{"formula": "TeSO₄", "sg": "No. 46", "case": "p-type conduction", "xc": "r²SCAN with spin–orbit coupling", "absolute Seebeck coefficient S(T = 600 K) at doping level N = 1e+18 cm⁻³ [uV/K]": 779, "absolute Seebeck coefficient S(T = 600 K) at doping level N = 1e+19 cm⁻³ [uV/K]": 581, "absolute Seebeck coefficient S(T = 600 K) at doping level N = 1e+20 cm⁻³ [uV/K]": 382, "absolute Seebeck coefficient S(T = 600 K) at doping level N = 1e+21 cm⁻³ [uV/K]": 183}
{"formula": "ZnBeSe₂", "sg": "No. 8", "xc": "r²SCAN", "remark": "without LO-TO splitting", "highest phonon wavenumber at q = 0 (without LO–TO splitting) [cm^-1]": 513}
{"formula": "Bi₂Sn₄Se₇", "sg": "No. 12", "xc": "HSE06 with spin–orbit coupling", "σ/τ (no doping, third principal direction, T = 300 K) [×10¹⁸ per Ω m s]": 4.0, "σ/τ (no doping, third principal direction, T = 600 K) [×10¹⁸ per Ω m s]": 7.3, "σ/τ (no doping, third principal direction, T = 900 K) [×10¹⁸ per Ω m s]": 10}
{"formula": "BaNiGe", "sg": "No. 62", "xc": "r²SCAN", "total e–ph coupling constant": 0.52, "relative contribution of the three lowest phonon branches to λ [%]": 11, "SC transition temperature (Tc) [K]": 1.0, "superconducting critical temperature T_c (anisotropic calculation) [K]": 1.5, "critical temperature T_c estimated with McMillan's equation [K]": 1.1, "Allen-Dynes superconducting critical temperature [K]": 1.2}
{"formula": "Ba₆Te₃Se₂S", "sg": "No. 12", "case": "calculated at 600 K", "xc": "r²SCAN+rVV10", "phonon frequency at 50% of cumulative κ_lat (grain size 100 nm) [cm^-1]": 44, "phonon frequency at 90% of cumulative κ_lat (grain size 100 nm) [cm^-1]": 84}
{"formula": "PrZn5", "sg": "P6/mmm", "xc": "r²SCAN", "ħω_p,a [eV]": 4.2, "ħω_p,c [eV]": 5.0}
{"formula": "ZnHfF₆", "sg": "No. 225", "xc": "r²SCAN", "V/N [A^3/atom]": 16}
{"formula": "MgNi2H3", "sg": "Cmce", "case": "electrons", "xc": "r²SCAN with spin–orbit coupling", "remark": "The undoped crystal's own electrons and holes change the coefficient by 10 μV/K or more up to 10²¹ per cm³ at 300 K, up to 10²¹ at 600 K and up to 10²¹ at 900 K, and the second set's often at heavier doping and lower temperature too. Those values, of which some even have their sign reversed, hang on the overlap, and on giving electrons and holes the same relaxation time. r2SCAN can close a real gap", "absolute Seebeck coefficient S(T = 900 K) at doping level N = 1e+18 cm⁻³ [uV/K]": 2, "absolute Seebeck coefficient S(T = 900 K) at doping level N = 1e+19 cm⁻³ [uV/K]": 2, "absolute Seebeck coefficient S(T = 900 K) at doping level N = 1e+20 cm⁻³ [uV/K]": 2, "absolute Seebeck coefficient S(T = 900 K) at doping level N = 1e+21 cm⁻³ [uV/K]": 4}